Compound & Symmetry & Case & Theory & Result \\
\hline
TiSn3O8 & C222, #21 & neutral F_i, 36 atoms/cell & r²SCANh & computed gap between filled and empty levels 2.509 eV; net spin moment of the cell 1 μB; largest spin moment on one atom 0.700 μB \\
Cd4SnSiO8 & F-43m, #216 & In_Cd, with 25% indium & optB88-vdW & computed gap between filled and empty levels 0.000 eV \\
In5BN4P2 & P3m1, #156 & Sn_In (site 1 of 5), sublattice concentration 1/15 & DFT-PBEsol & computed gap between filled and empty levels 0.000 eV \\
willemite-II Si3N4 & - & C_N, sublattice concentration 1/16 & PBE0@PBE & computed gap between filled and empty levels 2.970 eV; largest spin moment on one atom 0.221 μB \\